Computed values

crystal, space group, system, functional, remark, result
hexagonal Ga1 Ni1 Ti1, No. 194, -, r²SCAN, -, electric field gradient (EFG) Vzz at titanium nuclei -4.01 ×10²¹ V/m²; asymmetry parameter of the electric field gradient at Ti 0.00; size of the Ti NMR quadrupolar coupling CQ 23.9 MHz; highest NQR transition frequency for Ti 5.13 MHz; electric field gradient (EFG) Vzz at nickel nuclei 3.69 ×10²¹ V/m²; asymmetry parameter of the electric field gradient at Ni 0.00
hexagonal Cu1 Ta2 V3, No. 194, -, r²SCAN, -, mean atoms-in-molecules (AIM) basin volume for Ta 17.3 Å^3; mean atoms-in-molecules (AIM) basin volume for V 12.5 Å^3; mean atoms-in-molecules (AIM) basin volume for Cu 15.1 Å^3
orthorhombic B4 La1 Ru1, No. 55, -, r²SCAN, -, electric field gradient (EFG) Vzz at lanthanum nuclei 5.13 ×10²¹ V/m²; asymmetry parameter of the electric field gradient at La 0.26; size of the La NMR quadrupolar coupling CQ 25.6 MHz; highest NQR transition frequency for La 5.44 MHz; electric field gradient (EFG) Vzz at ruthenium nuclei 6.07 ×10²¹ V/m²; asymmetry parameter of the electric field gradient at Ru 0.19
trigonal Al1 Cr7 Ta3 V1, No. 156, -, r²SCAN, -, real dielectric function ε1(633 nm) 7.3; imaginary part of the dielectric function at 633 nm 34
tetragonal Ga1 In4 Rh1 Y1, No. 123, -, r²SCAN, -, ħω_p 5.04 eV; rms electron group velocity at EF 8.00 ×10⁵ m/s; bulk resistivity × electron mean free path 16.8 ×10⁻¹⁶ Ω m²; lowest Drude plasma frequency 4.15 eV; maximum plasma frequency 5.44 eV; resistivity scaling figure of merit ρλ for the best axis 14.7 ×10⁻¹⁶ Ω m²
orthorhombic Cu1 Fe2 Y6, No. 71, -, r²SCAN, -, shortest Fe–Fe bond length 2.17 Å; first-neighbor distance r(Y–Fe) 2.82 Å; first-neighbor distance r(Y–Cu) 3.03 Å
cubic In1 Pd6 Y12, No. 204, -, r²SCAN, -, electric field gradient (EFG) Vzz at indium nuclei 0.00 ×10²¹ V/m²
orthorhombic Ca2 Ga4 Ni5, No. 69, -, r²SCAN, -, real dielectric function ε1(633 nm) -6.3; imaginary part of the dielectric function at 633 nm 13
monoclinic Fe2 Ni8 Sn1, No. 12, -, r²SCAN, -, ħω_p 4.87 eV; rms electron group velocity at EF 3.81 ×10⁵ m/s; bulk resistivity × electron mean free path 11.3 ×10⁻¹⁶ Ω m²; lowest Drude plasma frequency 4.53 eV; maximum plasma frequency 5.18 eV; resistivity scaling figure of merit ρλ for the best axis 9.48 ×10⁻¹⁶ Ω m²
rhombohedral Co1 Ir2 Sc4, No. 166, -, r²SCAN, -, total DOS at the Fermi energy calculated with SOC 0.67 per eV per atom; E_coh (SOC) 5.52 eV per atom
Ba2Sr8Mg, C2/m, -, r²SCAN, "metallic, and in good metals electrons carry most of the heat", B/G ratio 1.81; vl 2.73 km s⁻¹; shear wave velocity 1.54 km s⁻¹; vm 1.71 km s⁻¹; ΘD 135 K; κ_min 0.23 W m-1 K-1
monoclinic C10H14FN5O5, No. 4, -, r²SCAN+rVV10, -, N 2p orbital occupancy per atom 3.5; occupied N 2p band centre relative to the VBM -4.95 eV; F 2p orbital occupancy per atom 5.3; occupied F 2p band centre relative to the VBM -5.64 eV
CoTiTaO6, P42nm, -, r²SCAN+SOC, -, SOC-induced valence-band spin splitting 0.00 meV; spin-splitting energy ΔE (CB) 0.00 meV
orthorhombic As1 Ni1 S1, No. 29, -, HSE, -, maximum absolute local magnetic moment on Ni (atomic-sphere integration) 1.07 μB
HfAgIn, Pmmn, -, r²SCAN, -, volume per atom 20 Å^3/atom
triclinic Ca2Zn(PO4)2·2H2O, No. 2, -, r²SCAN+SOC, -, SOC-induced valence-band spin splitting 0.00 meV; valence-band spin-splitting constant 0.00 eV Å; spin-splitting energy ΔE (CB) 0.00 meV; SOC-induced spin-splitting parameter α (conduction band) 0.00 eV Å
Mg3HfCo8, R3m, -, r²SCAN, -, average Bader charge of Mg 1.57 e; average Bader charge of Hf 1.41 e; average Bader charge of Co -0.77 e
monoclinic Ba1 O15 Pb4 Ti3 Zr2, No. 6, -, r²SCAN, -, heat of formation -2.8 eV per atom
monoclinic Ag1 Ba4 Sn1, No. 15, -, r²SCAN, -, first-neighbor distance r(Ba–Ag) 3.35 Å; first-neighbor distance r(Ba–Sn) 3.61 Å
orthorhombic B3 Ba3 Cl1 O9 Pb2, No. 20, -, r²SCAN, -, me* along b 1.2 m0; electron effective mass along c 3.1 m0; electron effective mass along the a axis 6.0 m0
monoclinic Br2 Ce1 Cl6 Tl3, No. 10, -, HSE, -, calculated band-gap energy 1.0 eV
CrRuZn, I4mm, -, r²SCAN, -, ε2^inter(0.5 eV) 31; ε2^inter(0.75 eV) 54; ε2^inter(1 eV) 28; ε2^inter(1.25 eV) 28; ε2^inter(1.5 eV) 29; ε2^inter(2 eV) 34
tetragonal Ba1 Mg2 O7 Zr2, No. 139, -, r²SCAN, -, average Bader charge of Ba 1.58 e; average Bader charge of Mg 1.75 e; average Bader charge of Zr 2.64 e; average Bader charge of O -1.48 e
triclinic Nb3 O24 P6 Ti1, No. 1, -, HSE, -, calculated minimum direct energy gap 1.19 eV
trigonal Cl6 K1 Na1 Os1, No. 149, 189Os Mössbauer spectrum, r²SCAN+rVV10, -, isomer shift δ at the Os site referred to the iridium-189 source 1.01 mm/s
tetragonal Ir1 Mg2 Pd1, No. 123, -, r²SCAN, -, total DOS at the Fermi energy calculated with SOC 0.29 per eV per atom
trigonal Gd1 I1 In1, No. 164, -, r²SCAN+rVV10, -, net magnetic moment μ 0.0 Bohr magnetons per atom
KAl(CO3)2, R-3, -, r²SCAN, -, conduction-band density-of-states effective mass 1.3 m0; effective density of states for electrons at T = 300 K 3.9e+19 cm⁻³; energy difference between the first and second conduction bands 0.50 eV; hole effective mass mp* 8.6 m0; valence-band density-of-states effective mass 19 m0; VB effective density of states at 300 K 2.1e+21 cm⁻³
tetragonal Mn1 V8, No. 139, -, r²SCAN, -, σ_abs/V for a small spherical nanoparticle in water at λ = 400–700 nm 10 μm²/μm³; σ_abs/V for a small spherical nanoparticle in water at λ = 700–1350 nm 4.9 μm²/μm³
C18H24N10O12Zn, P-1, -, r²SCAN+SOC, -, SOC-induced valence-band spin splitting 0.00 meV; valence-band spin-splitting constant 0.00 eV Å; spin-splitting energy ΔE (CB) 0.00 meV; SOC-induced spin-splitting parameter α (conduction band) 0.00 eV Å
triclinic Cl6 Co1 Ir1, No. 1, -, HSE, -, maximum absolute local magnetic moment on Co (atomic-sphere integration) 2.66 μB; maximum absolute local magnetic moment on Ir (atomic-sphere integration) 0.57 μB
rhombohedral C18H6Mg3O12, No. 148, -, r²SCAN, -, non-SOC r2SCAN band gap 3.54 eV